{"compound": "La3Ni2S6", "space_group": "I4/mmm", "method": "DFT-r2SCAN", "formation energy [eV per atom]": -1.72}
{"compound": "ordered Mg0.25Hg0.75Se", "space_group": "Pc", "method": "DFT-r2SCAN", "formation energy [eV per atom]": -0.54}
{"compound": "PtCo2CuAl4", "space_group": "R-3m", "method": "BLYP", "remark": "doubtful: it includes the strain energy of another functional's geometry", "formation energy [eV per atom]": -0.54}
{"compound": "ScIrCoGe", "space_group": "F-43m", "method": "PET-OMat-S (machine-learned potential)", "formation energy [eV per atom]": -0.55}
{"compound": "Ru2Co2Ag", "space_group": "I4mm", "system": "on the lattice of Ru2Co2Cu", "method": "rVV10", "magnetic moment [μB per atom]": 0.15}
{"compound": "CdO", "space_group": "Fm-3m", "method": "DFT (LDA)", "density of states within about 0.4 eV of the Fermi level [states/eV per atom]": 0.307}
{"compound": "YLuH2O2S2", "space_group": "Pm", "method": "DFT-PBEsol", "hole mass (harmonic mean over directions) [m_e]": 0.953}
{"compound": "TiMnTe4", "space_group": "C2/m", "method": "rev-vdW-DF2", "magnetic moment [μB per atom]": 0.46}
{"compound": "CuPdCo2O4", "space_group": "P2/m", "method": "DFT-r2SCAN", "density [g/cm³]": 7.277, "mean distance to the nearest neighbour [Å]": 1.897, "lattice constant a [Å]": 4.903, "lattice constant b [Å]": 2.815, "lattice constant c [Å]": 6.042, "β of the conventional cell [°]": 105.7}
{"compound": "Pd2CoIn", "space_group": "P4/mmm", "method": "DFT-PBEsol", "remark": "without LO-TO splitting", "highest zone-center phonon [cm⁻¹]": 217}
{"compound": "NaLi2CrF6", "space_group": "R-3", "method": "SevenNet-l3i5 (machine-learned potential)", "bulk modulus [GPa]": 52}
{"compound": "BaSrZn6In", "space_group": "P-3m1", "system": "P-3m1 order with 0% unlike pairs", "method": "DFT-PBEsol", "formation energy [eV per atom]": -0.20}